Experimentally, ZnS (F-43m) has a formation enthalpy of -205.98 kJ/mol (298 K, more stable of two crystalline forms). Calculations on wurtzite ZnS (P63mc) (started as wurtzite) with PW91 (remark: doubtful: it includes the strain energy of another functional's geometry) yield an E$_{form}$ of -0.84 eV per atom.
With PBE+SOC, we obtain for Ag$_{2}$Br$_{3}$ (R-3c, No. 167) (remark: doubtful: it includes the strain energy of another functional's geometry) an E$_{form}$ of -0.42 eV per atom.
Calculations on CGe$_{5}$Pb$_{2}$Si$_{4}$ (P3m1, No. 156) with PBEsol (remark: doubtful: it includes the strain energy of another functional's geometry) yield an E$_{form}$ of 0.43 eV per atom.
Experimentally, SnO2 (tetragonal, P42/mnm) has a formation enthalpy of -577.6 kJ/mol (298.15 K). Calculations on SnO2 (P3221) with PBEsol yield an E$_{form}$ of -1.35 eV per atom.
With rev-vdW-DF2, we obtain for NbS$_{6}$Sn$_{2}$ (P-3m1, No. 164) an E$_{form}$ of -0.70 eV per atom.
With optB88-vdW, we obtain for GaIn2PAs2 (P3m1) an E$_{form}$ of -0.24 eV per atom.
With MACE-MPA-0+D3(BJ) (machine-learned potential), we obtain for ordered ScTa$_{0.5}$Nb$_{0.5}$O$_{4}$ (P2, No. 3) an E$_{form}$ of -3.32 eV per atom.
Calculations on PbS$_{2}$Zn (I4/mcm, No. 140) with r²SCAN yield an E$_{form}$ of -0.66 eV per atom.